* dissociation of adsorbed SiH2I2 into SiHI2* and H* on Si-terminated t-MoSi2(112) (tetragonal): r²SCAN+rVV10//rev-vdW-DF2 (remark: not checked against measurements) energy of reaction with all species adsorbed separately -1.36 eV